Computed values

gaseous Si(OH)2(OMe)2, name: dihydroxydimethoxysilane by CCSD(T)//ωB97X-D3(BJ) (remark: not checked against measurements) → vertical IP 10.96 eV, adiabatic ionization potential 9.99 eV
gaseous ReO2Cl2, name: dichlorodioxorhenium by r2SCAN-D4//ωB97X-D3(BJ) (remark: not checked against measurements) → vertical IP 9.05 eV, adiabatic ionization potential 8.62 eV, vertical EA 2.16 eV, electron affinity E(optimized neutral) − E(optimized anion) 2.56 eV, VDE of the anion 2.87 eV
gaseous GeH3(SiH3), name: (silyl)germane by PBE0-D3(BJ)//ωB97X-D3(BJ) → vertical IP 10.36 eV
gaseous InH(NH3), name: amminehydridoindium by PBE0-D3(BJ)//ωB97X-D3(BJ) (remark: not checked against measurements) → vertical IP 7.04 eV, adiabatic ionization potential 6.84 eV, EA_ad (anion is a loosely bound fragment complex) 0.17 eV, VDE of the anionic complex of weakly interacting fragments 0.47 eV
gaseous MoH6, name: molybdenum hexahydride by CCSD(T)//ωB97X-D3(BJ) (remark: not checked against measurements) → vertical IP 10.70 eV, adiabatic ionisation potential (AIP) for forming the rearranged cation 7.67 eV, vertical EA 0.79 eV, electron affinity E(optimized neutral) − E(optimized anion) 1.48 eV, VDE of the anion 2.57 eV
gaseous Rh(chd), name: (1,3-cyclohexadiene)rhodium by CCSD(T)//ωB97X-D3(BJ) (remark: not checked against measurements) → vertical IP 5.87 eV, adiabatic ionization potential 5.72 eV, vertical EA 0.49 eV, electron affinity E(optimized neutral) − E(optimized anion) 0.57 eV, VDE of the anion 0.56 eV
gaseous triaz, name: the neutral radical of the 1,3-diisopropyltriazenido ligand by B2GP-PLYP-D3(BJ)//ωB97X-D3(BJ) (remark: not checked against measurements) → vertical IP 7.96 eV, vertical EA 1.40 eV, VDE of the anion 2.46 eV
gaseous SiF2(OMe), name: difluoro(methoxo)silicon by CCSD(T)//ωB97X-D3(BJ) (remark: not checked against measurements) → vertical IP 9.37 eV, adiabatic ionization potential 7.82 eV, vertical EA 1.18 eV, electron affinity E(optimized neutral) − E(optimized anion) 2.04 eV, VDE of the anion 2.96 eV
gaseous C6F14, name: perfluorohexane by ωB97M-V//ωB97X-D3(BJ) (remark: probably too low, as the hole spreads too widely) → vertical IP 12.42 eV
gaseous Ru(Me-amd), name: (N,N'-dimethylacetamidinato)ruthenium by PBE0-D3(BJ)//ωB97X-D3(BJ) (remark: not checked against measurements; a ground state's spin is unsure; not a one-electron transition, so may not be a spectrum's first strong band) → vertical IP 6.23 eV
gaseous Mn(O2CH)2, name: bis(formato)manganese by B2GP-PLYP-D3(BJ)//ωB97X-D3(BJ) (remark: not checked against measurements; spin-contaminated) → vertical IP 10.68 eV
gaseous SiH3(OEt), name: ethoxysilane by PBE0-D3(BJ)//ωB97X-D3(BJ) (remark: not checked against measurements) → vertical IP 10.21 eV, adiabatic ionization potential 9.73 eV
gaseous HfF3(NH3), name: amminetrifluorohafnium by B2GP-PLYP-D3(BJ)//ωB97X-D3(BJ) (remark: not checked against measurements) → vertical IP 6.96 eV, adiabatic ionization potential 5.82 eV, vertical EA 0.59 eV, electron affinity E(optimized neutral) − E(optimized anion) 0.73 eV, VDE of the anion 0.91 eV
gaseous Al(iBu)3, name: triisobutylaluminium (TIBA) by r2SCAN-D4//ωB97X-D3(BJ) (remark: this method's mean absolute error is over its lab check's limit) → vertical IP 8.20 eV
gaseous BH2(OSiMe3), name: (trimethylsiloxy)borane by B2GP-PLYP-D3(BJ)//ωB97X-D3(BJ) (remark: not checked against measurements) → vertical IP 10.35 eV, adiabatic ionization potential 9.49 eV
gaseous Hf(iPr)(OMe)3, name: isopropyltrimethoxohafnium by B2GP-PLYP-D3(BJ)//ωB97X-D3(BJ) (remark: not checked against measurements) → vertical IP 8.04 eV, adiabatic ionization potential 7.21 eV
gaseous Y(SiH3)3, name: tris(silyl)yttrium by ωB97M-V//ωB97X-D3(BJ) (remark: not checked against measurements) → vertical IP 8.53 eV, adiabatic ionisation potential (AIP) for forming the rearranged cation 6.46 eV, vertical EA 1.54 eV, electron affinity E(optimized neutral) − E(optimized anion) 1.73 eV, VDE of the anion 1.85 eV
gaseous GeH2(CO), name: carbonyldihydridogermanium by PBE0-D3(BJ)//ωB97X-D3(BJ) (remark: not checked against measurements) → vertical IP 9.07 eV, adiabatic ionization potential 8.53 eV, electron affinity E(optimized neutral) − E(optimized anion) 0.70 eV, VDE of the anion 1.41 eV
gaseous SnCl(OH), name: chloro(hydroxo)tin by r2SCAN-D4//ωB97X-D3(BJ) (remark: not checked against measurements) → vertical IP 10.02 eV, adiabatic ionization potential 9.61 eV, vertical EA 0.89 eV, electron affinity E(optimized neutral) − E(optimized anion) 1.13 eV, VDE of the anion 1.24 eV
gaseous GeMe2Et, name: ethyldimethylgermanium by PBE0-D3(BJ)//ωB97X-D3(BJ) (remark: not checked against measurements) → vertical IP 7.17 eV, adiabatic ionization potential 6.18 eV, vertical EA 0.47 eV, electron affinity E(optimized neutral) − E(optimized anion) 1.13 eV, VDE of the anion 1.65 eV
gaseous SBr2, name: sulfur dibromide by ωB97M-V//ωB97X-D3(BJ) (remark: not checked against measurements) → vertical IP 9.26 eV, vertical EA 0.80 eV, electron affinity E(optimized neutral) − E(optimized anion) 2.12 eV
gaseous SiO, name: silicon monoxide by r2SCAN-D4//ωB97X-D3(BJ) (remark: this method's mean absolute error is over its lab check's limit) → vertical IP 11.34 eV
gaseous GaCl2(OSiMe3), name: dichloro(trimethylsiloxo)gallium by B2GP-PLYP-D3(BJ)//ωB97X-D3(BJ) (remark: not checked against measurements) → vertical IP 10.32 eV, adiabatic ionization potential 9.28 eV, vertical EA 0.18 eV, electron affinity E(optimized neutral) − E(optimized anion) 1.62 eV, VDE of the anion 3.15 eV
gaseous SeMe(NCO), name: (isocyanato)(methyl)selenium by r2SCAN-D4//ωB97X-D3(BJ) (remark: not checked against measurements) → vertical IP 8.46 eV, adiabatic ionization potential 8.34 eV, electron affinity E(optimized neutral) − E(optimized anion) 1.40 eV, VDE of the anion 2.93 eV